Calculated properties

- Ta4Pt4SiGe3 [Cm]: DFT-PBEsol bulk modulus 206 GPa
- MgGeN2 [P21/c]: DFT-PBEsol bulk modulus 141 GPa
- aluminum zirconium tantalum oxide (AlZrTaO6) [P42nm]: MACE-MPA-0 (machine-learned potential) bulk modulus 194 GPa
- MgCdZn4S2Se4 [P1]: DFT-HSE06 bulk modulus 61 GPa
- Co2NiAl3 intermetallic [P3m1]: PET-OMat-S (machine-learned potential) bulk modulus 125 GPa
- YScAuAg intermetallic [P4mm]: DFT-PBEsol bulk modulus 93 GPa
- ZrTiPdIn [P4mm]: DFT-PBEsol bulk modulus 123 GPa
- AgBO2 [C2/c]: rev-vdW-DF2 bulk modulus 82 GPa